Computed values

r2SCAN on PBEsol geometries gives randomly distributed substitutional Ge on Si sites in orthorhombic titanium disilicide (Fddd, orthorhombic) (concentration 9% on the silicon sublattice, 6.2 per 100 sites overall) an approx. Ti share of PDOS(E_F) of 81 %, an approx. Si share of PDOS(E_F) of 16 % and an approx. Ge share of PDOS(E_F) of 3 %. PBEsol predicts that randomly distributed substitutional P on Co sites in hexagonal cobalt (P6_3/mmc, hexagonal) (defect-to-lattice-site ratio 3.1:100, initial spin moments aligned parallel) has an approx. Co share of PDOS(E_F) of 100 % and an approx. P share of PDOS(E_F) of 0.0 %. r2SCAN on PBEsol geometries predicts that randomly distributed substitutional C on N sites in tetragonal dimolybdenum nitride (I4_1/amd, tetragonal) (concentration 9% on the nitrogen sublattice, 3.1 per 100 sites overall) (remark: the perfect host distorts too; even the perfect host changes shape in PBEsol, so it may not keep this structure) has an approx. Mo share of PDOS(E_F) of 96 %, an approx. N share of PDOS(E_F) of 4 % and an approx. C share of PDOS(E_F) of 0.0 %. r2SCAN on PBEsol geometries gives randomly placed V vacancies in V3Si (Pm-3n) (6.2 per 100 lattice sites, or 8% of the V sites) an approx. V share of PDOS(E_F) of 99 % and an approx. Si share of PDOS(E_F) of 1 %. r2SCAN on PBEsol geometries predicts that randomly distributed substitutional B on Si sites in tetragonal molybdenum disilicide (I4/mmm, tetragonal) (concentration 18% on the silicon sublattice, 12.2 per 100 sites overall) has an approx. Mo share of PDOS(E_F) of 93 %, an approx. Si share of PDOS(E_F) of 5 % and an approx. B share of PDOS(E_F) of 2 %. r2SCAN on PBEsol geometries gives randomly distributed Rh vacancies in orthorhombic Rh2Si (Pnma, orthorhombic) (concentration 9% on the rhodium sublattice, 6.2 per 100 sites overall) (remark: the perfect host distorts too) an approx. Si share of PDOS(E_F) of 3 % and an approx. Rh share of PDOS(E_F) of 97 %. r2SCAN on PBEsol geometries gives randomly distributed substitutional Si on Ti sites in orthorhombic titanium monosilicide (Pnma, orthorhombic) (concentration 24% on the titanium sublattice, 12.0 per 100 sites overall) (remark: the lattice partly rebuilt itself on relaxing) an approx. Ti share of PDOS(E_F) of 84 % and an approx. Si share of PDOS(E_F) of 16 %. r2SCAN on PBEsol geometries gives randomly distributed substitutional Si on Ta sites in hexagonal tantalum disilicide (P6_222, hexagonal) (concentration 10% on the tantalum sublattice, 3.2 per 100 sites overall) (remark: many defects may have changed form on relaxing) an approx. Ta share of PDOS(E_F) of 78 % and an approx. Si share of PDOS(E_F) of 22 %.